## Hf₀.₅Zr₀.₅O₂:Ca (Pca2₁, 3.12% cation-site substitution, 1.56% of O sites vacant for charge balance), lattice-matched to the polar phase's (111) plane under +3% biaxial strain, own minimum-energy orientation, cation disorder from a single Zr₁₆Hf₁₅CaO₆₃ SQS
r²SCAN+rVV10 results
average effective coordination number of Ca: 5.9
average first-shell bond length of Ca: 2.327 Å
average effective coordination number of Hf: 6.5
average first-shell bond length of Hf: 2.137 Å
average effective coordination number of Zr: 6.4
average first-shell bond length of Zr: 2.152 Å

## tetragonal (P42/nmc) phase of HfO₂ doped with Ca on 3.12% of cation sites, with 1.56% of the O sites vacant for charge compensation, lattice-matched to the polar phase's (111) plane under 0% biaxial strain, own minimum-energy orientation, cation disorder from a single Hf₃₁CaO₆₃ SQS
r²SCAN+rVV10 results
remark: the tetragonal cell is distorted, and is tetragonal only on average
average effective coordination number of Ca: 6.5
average first-shell bond length of Ca: 2.336 Å
average effective coordination number of Hf: 6.6
average first-shell bond length of Hf: 2.132 Å
average effective coordination number of O: 3.4
average first-shell bond length of O: 2.136 Å